How well do first-principles methods describe ZnS (R3m)?

### Lattice constant c
| source | value | notes |
|---|---|---|
| measured | 37.44 Å | 12R |
| GGA-PBEsol | 37.19 Å | calculated |
| HSE | 37.63 Å | calculated |
| GGA-PBE | 37.79 Å | calculated |
| r²SCAN | 37.4 Å | calculated |

### Lattice constant a
| source | value | notes |
|---|---|---|
| measured | 3.82 Å | 12R |
| GGA-PBEsol | 3.786 Å | calculated |
| HSE | 3.835 Å | calculated |
| GGA-PBE | 3.848 Å | calculated |
| r²SCAN | 3.808 Å | calculated |